{"compound": "MoC(10-11) (P-6m2)/Bi2Te3(0001) (R-3m) interface", "method": "r2SCAN+rVV10", "remark": "this method failed a lab check: work of separation", "work of separation [J/m²]": 1.40}
{"compound": "P6/mmm TiB2(0001) on Pnma BaSi2O5(100)", "method": "r2SCAN+rVV10", "shortest distance across [Å]": 3.13, "interface dipole [eV]": 1.23}
{"compound": "Li(100) (Im-3m)/MgV2O6(10-1) (C2/m)", "method": "r2SCAN+rVV10 with HSE06 band edges", "remark": "this method failed a lab check: a barrier's change between two metals on one substrate", "electron barrier [eV]": 0.431, "hole barrier [eV]": 3.55}
{"compound": "Au(111) (Fm-3m)/Rb3AuO(110) (Pm-3m) interface", "method": "r2SCAN+rVV10", "shortest distance across [Å]": 3.29, "interface dipole [eV]": 3.63}
{"compound": "AlAs0.375P0.625/Al0.375Ga0.625As on AlAs0.375P0.625(001)", "method": "HSE06 + SOC", "electron barrier from the first layer into the second [eV]": 0.441, "hole barrier from the first layer into the second [eV]": -0.761, "calculated first layer's gap [eV]": 2.08, "calculated second layer's gap [eV]": 1.76}
{"compound": "junction between Al0.125Ga0.875As and In0.4375Ga0.5625P (substrate: GaAs(001))", "method": "HSE06 + SOC", "electron barrier from the first layer into the second [eV]": 0.119, "hole barrier from the first layer into the second [eV]": 0.396, "calculated first layer's gap [eV]": 1.44, "calculated second layer's gap [eV]": 1.95}
{"compound": "MoSi2(001) (I4/mmm)/PtP2(110) (Pa-3)", "method": "r2SCAN+rVV10 with HSE06 band edges", "remark": "this method failed a lab check: a barrier's change between two metals on one substrate", "electron barrier [eV]": 0.985, "hole barrier [eV]": 0.772}
{"compound": "Dy(10-10) (P63/mmc)/ZnSe(100) (F-43m) interface", "method": "r2SCAN+rVV10", "shortest distance across [Å]": 2.81, "interface dipole [eV]": -2.39}
{"compound": "Fm-3m SnF3(111) on Fm-3m K2PtCl6(111)", "method": "r2SCAN+rVV10 with HSE06 band edges", "valence offset (film less substrate) [eV]": 0.498, "conduction offset (film less substrate) [eV]": 1.54}
{"compound": "Pm-3m RbGeI3(110) on I-42d CuGaS2(101)", "method": "r2SCAN+rVV10", "work of separation [J/m²]": 0.306, "shortest distance across [Å]": 2.67, "interface dipole [eV]": -1.12}
{"compound": "amorphous Al0.5B0.5O0.91N0.39/GaN stack", "method": "r2SCAN with hybrid band edges", "remark": "a learned potential made the glass", "hole barrier [eV]": 0.308}
{"compound": "BiOBr monolayer in contact with TaN(110)", "method": "r2SCAN+rVV10", "remark": "the sheet didn't stay whole", "unrelaxed work of separation [J/m²]": 2.71, "spacing [Å]": 2.49, "work function of the contact [eV]": 4.36, "change of vacuum level on adding the sheet [eV]": 0.681}
{"compound": "YSi2(001) (I41/amd)/ZrO2(001) (P42/nmc) interface", "method": "r2SCAN+rVV10", "shortest distance across [Å]": 1.77, "interface dipole [eV]": 0.314}
{"compound": "P63/mmc V2GaC(0001) on Pm-3m TmTl(110), fit 3", "method": "r2SCAN+rVV10", "work of separation [J/m²]": 3.24, "shortest distance across [Å]": 2.76, "contact potential [eV]": 1.01}
{"compound": "Sr3V2O8(0001) (R-3m)/BaSnO3(100) (Pm-3m)", "method": "r2SCAN+rVV10 with HSE06 band edges", "valence offset (film less substrate) [eV]": -0.833, "conduction offset (film less substrate) [eV]": 1.82}
{"compound": "Al(100) (Fm-3m)/Zr2InN(10-10) (P63/mmc) interface, lattice match 4", "method": "r2SCAN+rVV10", "work of separation [J/m²]": 1.53, "shortest distance across [Å]": 2.76, "contact potential [eV]": 0.399}